r2SCAN run on Mg2AuIn (#123), point defect v_{Au}^{×}, 32-atom supercell finished: near-Fermi-level density of states (DOS, window half-width ≈ 0.4 eV) = 0.329 states/eV per atom
TM run on alpha-cadmium diphosphide, point defect Ga_{P} (site 2 of 2), sublattice concentration 1/16 (remark: doubtful: it includes the strain energy of another functional's geometry) finished: ΔE_sub = 1.21 eV
HSE03 run on Pb4SnSTe4(010) surface (#8), 4.6 Å thick finished: valence band maximum below the vacuum level = 4.92 eV
PBEsol run on NbMo2Pt (#131), point defect Ta_{Mo}, sublattice concentration 1/16 finished: near-Fermi-level density of states (DOS, window half-width ≈ 0.4 eV) = 1.077 states/eV per atom
PBEsol run on BaCa2LaAg4 (R-3m), neutral Ca-on-La antisite, 32-atom cell, from the pure elements finished: E_f = 0.12 eV
r2SCAN run on chalcopyrite silver thioaluminate (#122), substitutional vanadium impurity at the Al site, sublattice concentration 1/8 finished: net spin magnetisation per cell = 2 μB, maximum spin magnetic moment on a single atom = 1.757 μB
r2SCAN run on ZrTa2Ir2Ga2 (R-3m), (10-11) surface, 7.4 Å film finished: work function = 4.65 eV
HSE06 run on RuOsPO5 (#15) finished: calculated Eg = 0.00 eV
r2SCAN run on RbHg2F5 (Immm), Cu substituting for Hg, 1 in 10 finished: net spin magnetisation per cell = 1 μB, maximum spin magnetic moment on a single atom = 0.769 μB
PBEsol run on K2CdCl4(100) surface (#12), 5.7 Å thick finished: surface formation energy = 0.23 J/m^2
r2SCAN run on Ba3IrO7(100) surface (#127), 11.6 Å thick finished: surface formation energy = 0.43 J/m^2
PET-OMat-S (machine-learned potential) run on PbCdSTe (#160) finished: stiffness matrix element C44 = 14.73 GPa, isotropic Poisson ratio (VRH) = 0.355, polycrystalline longitudinal sound velocity = 3.071 km/s, polycrystalline shear wave velocity = 1.456 km/s, elastic-constant Debye temperature TD = 161.2 K